Computed values

Hf2SiGeO8 (space group Cmmm)
functional: PBEsol
density: 7.718 g/cm³
mean distance to the nearest neighbour: 1.871 Å
lattice constant a: 6.414 Å
lattice constant b: 6.555 Å
lattice constant c: 5.994 Å
mean distance from Hf to its 6 nearest neighbours: 2.053 Å

In4Al3GaS4Se4 (space group Pm)
functional: PBE+D3(BJ)
density: 4.336 g/cm³
mean distance to the nearest neighbour: 2.478 Å
lattice constant a: 6.581 Å
lattice constant b: 3.800 Å
lattice constant c: 16.14 Å
β of the conventional cell: 90.05 °

AlGaI6O18 (space group P3)
functional: r2SCAN
density: 5.050 g/cm³
mean distance to the nearest neighbour: 1.824 Å
lattice constant a: 9.062 Å
lattice constant c: 5.299 Å
mean distance from Al to its 6 nearest neighbours: 1.905 Å
mean distance from Ga to its 6 nearest neighbours: 1.975 Å

Pd4Te3S5 (space group R3)
functional: PBE
density: 6.661 g/cm³
mean distance to the nearest neighbour: 2.485 Å
lattice constant a: 8.567 Å
lattice constant c: 11.40 Å
mean distance from S to its 4 nearest neighbours: 2.592 Å

Sn3Ge (space group P-4m2)
functional: PBE
density: 5.339 g/cm³
mean distance to the nearest neighbour: 2.759 Å
lattice constant a: 4.547 Å
lattice constant c: 6.449 Å
mean distance from Ge to its 4 nearest neighbours: 2.729 Å
mean distance from Sn to its 4 nearest neighbours: 2.808 Å

AlB3Sb2As2 (space group Cmm2)
functional: PBEsol
density: 5.169 g/cm³
mean distance to the nearest neighbour: 2.219 Å
lattice constant a: 7.380 Å
lattice constant b: 7.475 Å
lattice constant c: 5.273 Å
mean distance from Sb to its 4 nearest neighbours: 2.348 Å

Mg3CdO4 (space group Pm-3m)
functional: r2SCAN
density: 4.885 g/cm³
mean distance to the nearest neighbour: 2.196 Å
lattice constant a: 4.393 Å
mean distance from Mg to its 6 nearest neighbours: 2.196 Å
mean distance from Cd to its 6 nearest neighbours: 2.196 Å

AlGaSb2 (space group P-4m2)
functional: PBE
density: 4.711 g/cm³
mean distance to the nearest neighbour: 2.690 Å
mean distance from Ga to its 4 nearest neighbours: 2.691 Å
mean distance from Al to its 4 nearest neighbours: 2.690 Å

In2Ga3As2N3 (space group C2)
functional: PBEsol
density: 6.218 g/cm³
mean distance to the nearest neighbour: 2.102 Å
lattice constant a: 11.37 Å
lattice constant b: 5.195 Å
lattice constant c: 7.905 Å
β of the conventional cell: 133.8 °

MgZnF4 (space group I41md)
functional: PBEsol
density: 4.064 g/cm³
mean distance to the nearest neighbour: 2.000 Å
lattice constant a: 6.610 Å
lattice constant c: 6.197 Å
mean distance from Mg to its 6 nearest neighbours: 1.997 Å
mean distance from Zn to its 6 nearest neighbours: 2.037 Å

AlAg (space group P4/mmm)
functional: PBE
density: 6.586 g/cm³
mean distance to the nearest neighbour: 2.875 Å
mean distance from Al to its 12 nearest neighbours: 2.887 Å
mean distance from Ag to its 12 nearest neighbours: 2.887 Å

Ba3TaNbO8 (space group R3m)
functional: PBEsol
density: 6.022 g/cm³
mean distance to the nearest neighbour: 2.031 Å
lattice constant a: 6.034 Å
lattice constant c: 21.35 Å
mean distance from Nb to its 4 nearest neighbours: 1.848 Å
mean distance from Ta to its 4 nearest neighbours: 1.856 Å

Bi3As5 (space group R3m)
functional: PBEsol
density: 7.929 g/cm³
mean distance to the nearest neighbour: 2.670 Å
lattice constant a: 8.201 Å
lattice constant c: 10.80 Å
mean distance from Bi to its 6 nearest neighbours: 2.994 Å
mean distance from As to its 6 nearest neighbours: 2.993 Å

Cd4Mg3ZnTe8 (space group I-4m2)
functional: PBEsol
density: 5.085 g/cm³
mean distance to the nearest neighbour: 2.739 Å
lattice constant a: 9.077 Å
lattice constant c: 12.75 Å
mean distance from Zn to its 4 nearest neighbours: 2.664 Å
mean distance from Mg to its 4 nearest neighbours: 2.775 Å

Sn2Ge2TeSe3 (space group Cm)
functional: PBE
density: 5.570 g/cm³
mean distance to the nearest neighbour: 2.735 Å
lattice constant a: 8.642 Å
lattice constant b: 8.396 Å
lattice constant c: 7.353 Å
β of the conventional cell: 123.4 °

Na3LiC2O6 (space group Cm)
functional: PBE
density: 2.241 g/cm³
mean distance to the nearest neighbour: 1.624 Å
lattice constant a: 9.387 Å
lattice constant b: 5.141 Å
lattice constant c: 6.100 Å
β of the conventional cell: 99.42 °

BaSrZr2O6 (space group Pmn21)
functional: PBE
density: 5.683 g/cm³
mean distance to the nearest neighbour: 2.222 Å
lattice constant a: 8.355 Å
lattice constant b: 5.937 Å
lattice constant c: 5.930 Å
mean distance from Sr to its 8 nearest neighbours: 2.794 Å

ScAl4InN6 (space group Cm)
functional: PBE
density: 4.946 g/cm³
mean distance to the nearest neighbour: 2.075 Å
lattice constant a: 15.71 Å
lattice constant b: 3.026 Å
lattice constant c: 5.270 Å
β of the conventional cell: 109.5 °

Hf2ZrVTiN5 (space group Imm2)
functional: PBEsol
density: 9.658 g/cm³
mean distance to the nearest neighbour: 2.153 Å
lattice constant a: 3.107 Å
lattice constant b: 4.420 Å
lattice constant c: 15.45 Å
mean distance from Zr to its 6 nearest neighbours: 2.233 Å

GeC2O6 (space group C222)
functional: PBEsol
density: 3.389 g/cm³
mean distance to the nearest neighbour: 1.421 Å
lattice constant a: 4.454 Å
lattice constant b: 8.234 Å
lattice constant c: 5.148 Å
mean distance from C to its 4 nearest neighbours: 1.391 Å

LiAgBiNbO6 (space group R3)
functional: PBEsol
density: 7.032 g/cm³
mean distance to the nearest neighbour: 2.037 Å
lattice constant a: 5.476 Å
lattice constant c: 13.99 Å
mean distance from Li to its 3 nearest neighbours: 2.166 Å
mean distance from Ag to its 3 nearest neighbours: 2.199 Å

α-quartz silicon(IV) oxide
functional: PBE
density: 2.476 g/cm³
mean distance to the nearest neighbour: 1.625 Å
lattice constant a: 5.029 Å
lattice constant c: 5.518 Å
mean distance from Si to its 4 nearest neighbours: 1.627 Å
experimental value: density = 2.65 g/cm³ (β-quartz (low-temperature, trigonal), 298 K), a = 4.914, c = 5.405 Å (α-quartz)

Hf3Zr4TaS16 (space group P3m1)
functional: PBE+D3(BJ)
density: 5.195 g/cm³
mean distance to the nearest neighbour: 2.537 Å
lattice constant a: 3.581 Å
lattice constant c: 45.88 Å
mean distance from Hf to its 6 nearest neighbours: 2.532 Å
mean distance from Ta to its 6 nearest neighbours: 2.515 Å

W3MoRu2 (space group Amm2)
functional: r2SCAN
density: 15.43 g/cm³
mean distance to the nearest neighbour: 2.704 Å
lattice constant a: 3.894 Å
lattice constant b: 3.866 Å
lattice constant c: 12.14 Å
mean distance from Mo to its 8 nearest neighbours: 2.715 Å

Ga6Al2AsP5Sb2 (space group Pm)
functional: PBE
density: 4.205 g/cm³
mean distance to the nearest neighbour: 2.428 Å
lattice constant a: 6.981 Å
lattice constant b: 4.038 Å
lattice constant c: 13.45 Å
β of the conventional cell: 100.0 °

Ge4Bi3SbTe10 (space group Pm)
functional: PBE
density: 6.331 g/cm³
mean distance to the nearest neighbour: 2.871 Å
lattice constant a: 9.837 Å
lattice constant b: 6.077 Å
lattice constant c: 10.16 Å
β of the conventional cell: 91.93 °

TaV (space group Pm-3m)
functional: PBEsol
density: 12.53 g/cm³
mean distance to the nearest neighbour: 2.712 Å
mean distance from V to its 8 nearest neighbours: 2.712 Å
mean distance from Ta to its 8 nearest neighbours: 2.712 Å

Be4TeSe3 (space group P-43m)
functional: PBEsol
density: 4.574 g/cm³
mean distance to the nearest neighbour: 2.263 Å
lattice constant a: 5.259 Å
mean distance from Te to its 4 nearest neighbours: 2.370 Å
mean distance from Se to its 4 nearest neighbours: 2.248 Å

AlInSb2 (space group P4/mmm)
functional: PBEsol
density: 6.291 g/cm³
mean distance to the nearest neighbour: 2.932 Å
mean distance from In to its 6 nearest neighbours: 2.941 Å
mean distance from Al to its 6 nearest neighbours: 2.941 Å

Rh2CdPb2Ge (space group Fmm2)
functional: PBE
density: 10.74 g/cm³
mean distance to the nearest neighbour: 2.769 Å
lattice constant a: 5.809 Å
lattice constant b: 8.899 Å
lattice constant c: 9.632 Å
mean distance from Pb to its 15 nearest neighbours: 3.310 Å

Sr3Zn6SbAs5 (space group P31m)
functional: PBEsol
density: 5.640 g/cm³
mean distance to the nearest neighbour: 2.641 Å
lattice constant a: 7.338 Å
lattice constant c: 7.270 Å
mean distance from Sb to its 4 nearest neighbours: 2.679 Å
mean distance from As to its 4 nearest neighbours: 2.545 Å

Ge2CSi5 (space group Pm)
functional: PBEsol
density: 3.445 g/cm³
mean distance to the nearest neighbour: 2.151 Å
lattice constant a: 6.412 Å
lattice constant b: 3.684 Å
lattice constant c: 6.431 Å
β of the conventional cell: 109.2 °